At the PBEsol level, Ge at the (112̄1)[11̄00] symmetric tilt grain boundary of hcp Ru (one solute atom per 0.84 nm²) (remark: only its sign in r2SCAN was checked against measurements) shows a free-surface minus interface segregation energy per solute atom (Rice-Wang, negative = embrittling), with the solute at its as-cleaved surface site of -1.86 eV.

According to r2SCAN, the bcc Mo Σ19 (116)[11̄0] symmetric tilt grain boundary containing Mg (one solute atom per 0.61 nm²) (remark: only its sign was checked against measurements) has a free-surface minus interface segregation energy per solute atom (Rice-Wang, negative = embrittling), with the solute at its as-cleaved surface site of -0.63 eV and a change in work of separation per unit area (solute left in its as-cleaved position) of -0.16 J/m².

According to r2SCAN, grain-boundary F in fcc Cu (Σ17 symmetric tilt, (410) plane, [001] axis) (one solute atom per 0.79 nm²) (remark: only its sign was checked against measurements) has a change in Griffith work of interfacial separation per solute atom (Rice-Wang, negative if embrittling), solute at the energetically preferred site on either fracture surface of -1.61 eV and a change in work of separation per unit area (solute at its most stable site on either fracture surface) of -0.33 J/m².

At the RPBE level, interfacial Zn in the Cu(111)/TaN(111) coincidence cell (rocksalt TaN terminated by Ta) (one solute atom per 0.72 nm², matched at 13:9 surface cells, rotated by 13.9°, TaN strained by -2.3% and -2.3%) (remark: the same calculation in r2SCAN missed its lab check; an idealized interface, with no sites tried inside the TaN; the partner has distorted; the conductor would break within itself first) shows a ΔW_sep per solute atom (Rice-Wang), solute on the Cu fracture surface, negative for embrittlement of -0.13 eV.